Calculated properties

Within MACE-MPA-0 (machine-learned potential), AsGe2Ti3Zr3 [P-62m] is found to have a wavenumber of the lowest-lying optical phonon at the Brillouin zone centre (negative if imaginary) of 121.8 1/cm. Within PET-OMat-S (machine-learned potential), Ti2WIn [P4/mmm] (+1% uniaxial strain along [110]) is found to have a wavenumber of the lowest-lying optical phonon at the Brillouin zone centre (negative if imaginary) of 113.1 1/cm. AgIn3P2Se2 [P-4m2] was studied in r2SCAN, where its wavenumber of the lowest-lying optical phonon at the Brillouin zone centre (negative if imaginary) equals 27.77 1/cm. FrH2Pt [Cmcm] was studied in HSEsol, where its wavenumber of the lowest-lying optical phonon at the Brillouin zone centre (negative if imaginary) equals 12.10 1/cm. L12 Pt3Ti [Pm-3m] (fixed HfPt3 cell) was studied in r2SCAN, where its wavenumber of the lowest-lying optical phonon at the Brillouin zone centre (negative if imaginary) equals 79.81 1/cm. Within r²SCAN+D3(BJ)-ATM, CuLaO2 [P6_3/mmc] is found to have a wavenumber of the lowest-lying optical phonon at the Brillouin zone centre (negative if imaginary) of 29.17 1/cm, an average high-frequency dielectric constant of 4.583, a directionally averaged long-wavelength refractive index of 2.141 and a birefringence (ne − no) of -0.136. Mg2NY [R-3m] was studied in HSE06, where its wavenumber of the lowest-lying optical phonon at the Brillouin zone centre (negative if imaginary) equals 36.71 1/cm. Cd4SSeTe2 [R3m] (-0.5% biaxial strain in the (0001) plane) was studied in PET-MAD-S 1.6 (machine-learned potential), where its wavenumber of the lowest-lying optical phonon at the Brillouin zone centre (negative if imaginary) equals 25.45 1/cm. Within PBEsol, Ir2PtSi4 [R-3m] (at p = 3 GPa) is found to have a wavenumber of the lowest-lying optical phonon at the Brillouin zone centre (negative if imaginary) of 60.55 1/cm. MgNScZr2 [P4/mmm] was studied in HSE06, where its wavenumber of the lowest-lying optical phonon at the Brillouin zone centre (negative if imaginary) equals 192.0 1/cm. FeGeRuTi [F-43m] (-1.5% uniaxial deformation along [001]) was studied in r2SCAN, where its wavenumber of the lowest-lying optical phonon at the Brillouin zone centre (negative if imaginary) equals 225.0 1/cm. HfS2 (hafnium disulphide) [Pca2_1] was studied in r2SCAN, where its wavenumber of the lowest-lying optical phonon at the Brillouin zone centre (negative if imaginary) equals 70.78 1/cm. Within r2SCAN, chalcopyrite ZnSnAs2 [I-42d] is found to have a wavenumber of the lowest-lying optical phonon at the Brillouin zone centre (negative if imaginary) of 65.91 1/cm. SrGa4O7 [C2/c] (+1.6% uniaxial strain along [001], other dimensions held) was studied in HSE06, where its wavenumber of the lowest-lying optical phonon at the Brillouin zone centre (negative if imaginary) equals 77.52 1/cm. GeMg2Sn [I4/mmm] was studied in LDA, where its wavenumber of the lowest-lying optical phonon at the Brillouin zone centre (negative if imaginary) equals 79.05 1/cm. Within PET-OMat-S (machine-learned potential), Al4CuPtRh2 [R-3m] is found to have a wavenumber of the lowest-lying optical phonon at the Brillouin zone centre (negative if imaginary) of 75.50 1/cm. SSe3TeZn5 [Cm] ((001)-plane biaxial strain: +2%) was studied in r2SCAN, where its wavenumber of the lowest-lying optical phonon at the Brillouin zone centre (negative if imaginary) equals 52.82 1/cm, its average high-frequency dielectric constant equals 6.591 and its directionally averaged long-wavelength refractive index equals 2.567. Within rev-vdW-DF2, Br4I2InTlZn [C2] is found to have a wavenumber of the lowest-lying optical phonon at the Brillouin zone centre (negative if imaginary) of 26.11 1/cm. Within PBEsol, Rb3MoO3F3 [R3] is found to have a wavenumber of the lowest-lying optical phonon at the Brillouin zone centre (negative if imaginary) of 62.64 1/cm, an average high-frequency dielectric constant of 2.578, a directionally averaged long-wavelength refractive index of 1.605 and a birefringence (ne − no) of -0.070. As measured, Rb3MoO3F3 (phase not stated) has a refractive index of 1.583 (at 589 nm). Within MACE-MPA-0 (machine-learned potential), NTiY [P4/nmm] is found to have a wavenumber of the lowest-lying optical phonon at the Brillouin zone centre (negative if imaginary) of 140.1 1/cm. Within HISS, Ni2O4Pb [Fd-3m] is found to have a wavenumber of the lowest-lying optical phonon at the Brillouin zone centre (negative if imaginary) of 112.6 1/cm. AgSSeY [Cmm2] (+2.25% strain along the [010] axis, no transverse cell relaxation) was studied in r2SCAN, where its wavenumber of the lowest-lying optical phonon at the Brillouin zone centre (negative if imaginary) equals 32.20 1/cm, its average high-frequency dielectric constant equals 7.384 and its directionally averaged long-wavelength refractive index equals 2.717. Within PBEsol, YZrCu2 [Fm-3m] is found to have a wavenumber of the lowest-lying optical phonon at the Brillouin zone centre (negative if imaginary) of 88.16 1/cm. 2H-tungsten diselenide was studied in rev-vdW-DF2, where its wavenumber of the lowest-lying optical phonon at the Brillouin zone centre (negative if imaginary) equals 22.26 1/cm.